1. loss of one I atom from adsorbed AlH$_2$I to the surface, forming AlH$_2$* and I*, on Al-terminated Ni$_2$Al$_3$(10$\bar{1}$1): RPBE//rev-vdW-DF2 (remark: this method puts whole depositions too far uphill) reaction energy with each species adsorbed separately -0.18 eV
2. reaction cyclo[CH$_2$CH$_2$CH$_2$CH$_2$CH$_2$]* → cyclo[CH$_2$CH$_2$CH$_2$CH$_2$CH]* + H* on Al-terminated NiAl(100): RPBE//rev-vdW-DF2 (remark: not checked against measurements) reaction energy with each species adsorbed separately -0.35 eV
3. step NH$_3$* + F* → NH$_2$* + HF* on Rh(111) with a preadsorbed F coverage of 11.9 nm⁻², lateral cell area: 1.01 nm²: rev-vdW-DF2 (remark: not checked against measurements; an adsorbed state may be short-lived; the layer rearranges into a higher form than its reference, and a lower one may exist) reaction energy with each species adsorbed separately -0.13 eV
4. reaction RuHF4* + H* → RuF4* + H2* on the Al/Ru-terminated RuAl(110) surface: rev-vdW-DF2 (remark: this method puts whole depositions too far uphill) reaction energy with each species adsorbed separately -0.19 eV
5. α-cristobalite SiO2(101) with 4.9 single silanols per nm², reaction O-H* + Co(iPr-amd)2 → O-Co(iPr-amd)* + HiPr-amd (first ligand exchange; iPr-amd = N,N'-diisopropylacetamidinato), 1.63 nm² cell: r2SCAN+rVV10 (remark: not checked against measurements) ΔE$_{rxn}$ from the separated reactants to the separated products -0.52 eV, ΔE$_{rxn}$ from the separated reactants to the adsorbed products, prior to desorption -1.96 eV, energy of desorption of the gaseous product 1.44 eV
6. dissociation of adsorbed N$_2$O into adsorbed N$_2$ and O on PF$_3$-precovered Ru(0001) (2.9 PF$_3$ per nm²), lateral cell area: 1.02 nm²: optB88-vdW//rev-vdW-DF2 (remark: not checked against measurements) reaction energy with each species adsorbed separately -3.00 eV
7. the reaction SiH3CH3* → SiH2CH3* + H* on Si-terminated CoSi2(111) precovered with 5.4 CH3 per nm², 1.12 nm² cell: r2SCAN+rVV10//rev-vdW-DF2 (remark: not checked against measurements; the surface itself rearranges) reaction energy with each species adsorbed separately -1.03 eV
8. Ge(110) covered by 1 ML F (one per top Ge atom), etch step (*Ge)GeF3 + Br(g) → *Ge• + GeBrF3(g) (Br• breaking the last Ge-Ge back bond; once the site has reacted with 2 F2), A = 1.36 nm² per surface cell: r2SCAN+rVV10 (remark: not checked against measurements; other bonds change too; without the halogen atom's spin-orbit coupling) ΔE$_{rxn}$ (separated reactants → separated products) -1.43 eV, ΔE$_{rxn}$ (separated reactants → adsorbed products, before desorption) -2.07 eV
9. the reaction CHOH* → CH* + OH* on Ir(100): RPBE//rev-vdW-DF2 (remark: not checked against measurements) reaction energy with each species adsorbed separately -0.69 eV
10. reaction MoO2(acac)2* + H* → MoO2(acac)* + Hacac* on Mo(111), Hacac: acetylacetone (enol), acac: acetylacetonate: optB88-vdW//rev-vdW-DF2 (remark: this method puts whole depositions too far uphill) reaction energy with each species adsorbed separately -0.06 eV
11. dissociation of adsorbed Si$_2$H$_6$ into adsorbed SiH$_3$SiH$_2$ and H on Ni/Si-terminated NiSi(010) (b < a < c setting): rev-vdW-DF2 (remark: not checked against measurements; an adsorbate has partly split) reaction energy with each species adsorbed separately -0.61 eV